First-principles data

Q: What does OFR2 give for CNi₆Zn₂ (Fm3̄m, no. 225)?
A: The near-Fermi-level density of states (DOS, window half-width ≈ 0.4 eV) is 0.501 states/eV per atom.

Task: estimate the rev-vdW-DF2 result for a neutral In vacancy in Hf3Rh2In3 (P31m) (48-atom cell).
Answer: near-Fermi-level density of states (DOS, window half-width ≈ 0.4 eV) 0.488 states/eV per atom